| Formula | Symmetry | System | Functional | Remark | Result |
|---|---|---|---|---|---|
| tetragonal VO(AsO4) | P4/n, No. 85 | - | HSE06 hybrid DFT | - | calculated smallest direct gap 3.86 eV; calculated E_gap with SO coupling 3.61 eV |
| CuPt-ordered In2SbAs | R3m | - | r2SCAN+rVV10 | - | bulk modulus B0 51 GPa |
| Bi6MoO9Cl6 | P21/m | (001) surface | r2SCAN+rVV10 | - | electron affinity at the semilocal level 6.99 eV; IE (semilocal DFT) 7.74 eV |
| orthorhombic WMoP2N2 | Pmc2_1, No. 26 | H_i center | r2SCAN, against HSE06's band edges | - | donor ionization energy ΔED from the conduction band edge 0.08 eV; acceptor level position above Ev 1.46 eV; depth of the deepest CTL from the closest band edge 0.08 eV; defect formation energy of interstitial hydrogen in the +1 charge state for EF at the top of the valence band 1.39 eV |
| (023)-oriented orthorhombic Gd2GaHf3N3 surface | Cmcm, No. 63 | - | r2SCAN meta-GGA | - | E_surf 1.85 J/m^2 |
| Y6Hf12Ga4N9 | P-1 | - | r2SCAN meta-GGA | - | density 10.09 g/cm3; decomposition energy ΔEd (compound minus competing phases) 24 meV/atom; atomization energy per atom 6.37 eV per atom; total DOS at the Fermi energy 0.37 per eV per atom |
| tetragonal YPd5Tl2 | I4/mmm, No. 139 | - | r2SCAN meta-GGA | - | rigidity modulus 25 GPa; elastic modulus 64 GPa |
| monoclinic Pr2TiN3 | C2/c, No. 15 | - | r2SCAN meta-GGA | - | rigidity modulus 67 GPa; elastic modulus 172 GPa |
| alpha-PbO2-type SnO2 | Pbcn | (021) surface | r2SCAN meta-GGA | - | E_surf 1.55 J/m^2 |
| NaY4GaS4 | I4/m | (001) surface | r2SCAN meta-GGA | on (001), N next to Y, H to Ga and Y | r2SCAN E_act for NH3_ads dissociation 0.82 eV; NH3 dissociation TS energy (r2SCAN) -0.2 eV; DFT-r2SCAN energy of side-by-side NH3 dissociation products -1.18 eV |
| monoclinic BiAuSe2 | P2/m, No. 10 | - | r2SCAN+rVV10 | - | total magnetic moment per atom 0.00 μ_B/atom |
| Ti3Co2BeO | Fd-3m | - | r2SCAN meta-GGA | - | density 6.00 g/cm3; atomization energy per atom 5.36 eV per atom; total DOS at the Fermi energy 0.73 per eV per atom |